Simulation summary

TiSi (titanium monosilicide) [No. 62], bismuth atom occupying a titanium lattice site (Bi_Ti) | DFT (r2SCAN) (remark: not checked against measurements) | solution energy (against bulk Bi and bulk Ti): 6.15 eV
SiC (silicon carbide) [No. 186], substitutional Nb on the Si site at the C core of the basal 90° Shockley partial dislocation, 4H polytype, Burgers vector 1/3⟨1-100⟩, line along ⟨11-20⟩, glide plane (0001), core structure: glide set, with the double-period reconstruction, one defect per 12.3 Å of line | DFT (r2SCAN) (remark: not checked against measurements; an electronic state is unsure) | transition level above the bulk valence band (+1/-1, at the core): 1.01 eV | transition level above the bulk valence band (+1/0, in the bulk): 1.78 eV | transition level above the bulk valence band (0/-1, in the bulk): 2.43 eV
HfSi₂ (hafnium disilicide) [No. 63], hafnium self-interstitial (Hfᵢ) | DFT (r2SCAN) (remark: not checked against measurements; its lowest form is Hf on Si's site plus Si interstitial; a lower path may exist) | migration volume (along c): 1.2 Å³ | Vineyard attempt frequency (along c): 19 THz | magnitude of the saddle's imaginary frequency (along c): 2.5 THz
VSi₂ (vanadium disilicide) [No. 180], N bound to the Si vacancy | r2SCAN+rVV10 on rescaled r2SCAN geometries (remark: not checked against measurements) | log10 of the vacancies per host atom needed to trap half of the N (100 °C): -20.7 | log10 of the vacancies per host atom needed to trap half of the N (400 °C): -11.8 | log10 of the vacancies per host atom needed to trap half of the N (800 °C): -7.7
quartz (silica) [No. 154], fluorine atom occupying an oxygen lattice site neighboring an oxygen vacancy defect (F_O–Vac_O), spin state with total moment 0 μB for defect charge +1 and 1 μB for defect charge 0 | DFT (r2SCAN) (remark: one vibration describes it poorly; such values missed their lab check) | Huang Rhys factor (charge +1, from the geometry of charge 0): 40 | effective phonon energy (charge +1, along the +1/0 configuration coordinate): 45 meV | Huang Rhys factor (charge 0, from the geometry of charge +1): 60 | effective phonon energy (charge 0, along the +1/0 configuration coordinate): 36 meV | emission width at 0 K (hole capture at charge 0): 0.61 eV
C-type yttria, nitrogen atom occupying an oxygen lattice site neighboring an yttrium vacancy defect (N_O–Vac_Y), charge -3, spin 1/2, on the Y site with 6 O at a mean 2.28 Å, about C1 symmetry, nucleus: Y with 1 N at 2.22 Å and 5 O at 2.27 to 2.36 Å, 2.22 Å from the atom with the most spin | hybrid DFT (HSE06) (remark: the isotropic part lacks core polarization) | principal ⁸⁹Y hyperfine value (smallest in size): 3.87 MHz | principal ⁸⁹Y hyperfine value (middle in size): 7.68 MHz | principal ⁸⁹Y hyperfine value (largest in size): 7.92 MHz
reaction CH3OH* → CH3* + OH* on Ir(211) precovered with 1.6 (MeCp) per nm², surface cell area 1.82 nm² | RPBE//rev-vdW-DF2 (remark: a lower path, on which other bonds change too, may exist) | activation barrier from the adsorbed reactant: 1.56 eV | reverse activation barrier from the separately adsorbed products: 2.64 eV | energy of the transition state relative to the gas-phase reactant: 1.49 eV
rhombohedral LAO [No. 167], magnesium atom occupying an aluminum lattice site neighboring a nitrogen atom occupying an oxygen lattice site (Mg_Al–N_O), charge +4, C1 symmetry, atom: the defect's N, with 2 O and 2 La as neighbours | DFT (r2SCAN) | on-site force constant (stiffest axis, with all other atoms held): 44.2 eV/Å² | on-site force constant (middle axis, with all other atoms held): 39.6 eV/Å² | on-site force constant (softest axis, with all other atoms held): 15.3 eV/Å²
ScAl₇N₈ [No. 8], cerium atom occupying an aluminum lattice site (Ce_Al), chemically ordered alloy, 2a site, 4 N neighbors, mean bond length 1.91 Å | G₀W₀@r2SCAN + r2SCAN relaxation energies (remark: less sure for a partly filled d or f shell; the host's gap may be too narrow; a doubtful quasiparticle; not converged with the cell's size; not checked against measurements) | transition level above valence band (+1/0): 2.89 eV
alpha-tellurium dioxide, palladium atom occupying a tellurium lattice site (Pd_Te) | r2SCAN with HSE06 band edges (remark: such peaks were too low in GaN) | emission peak if radiative (electron capture at charge -1): 1.60 eV
amorphous In-Ga oxide (In:Ga = 1:2), Ga atom (bonded to 4 O; 2.42 Å from the defect) at interstitial H (charge +1; as a hydroxyl; nearest metals Ga at 2.4 Å, Ga at 2.4 Å, Ga at 3.0 Å, Ga at 3.1 Å and In at 3.4 Å) | DFT (r2SCAN) (remark: such values missed their lab check; a learned potential made the glass) | quadrupole coupling C_Q of ⁷¹Ga: 19.0 MHz | field-gradient asymmetry η: 0.26
2H-stacked WSe₂ (P63/mmc) in which vanadium substitutes for 4.17% of the tungsten atoms (impurity density 6.7×10²⁰ cm⁻³), bulk layered compound, periodic impurities in the neutral charge state, lattice vectors from r2SCAN+rVV10 before doping, SOC off | r2SCAN on r2SCAN+rVV10 geometries (remark: not checked against measurements) | energy of the conduction valley at 0.25 of the way from K to H relative to the band edge (undoped host): 0.255 eV | change on doping in the energy of the conduction valley at 0.25 of the way from K to H relative to the band edge: -0.031 eV | depth of the valence valley at K below the valence band edge (undoped host): 0.225 eV | change on doping in the depth of the valence valley at K below the valence band edge: -0.043 eV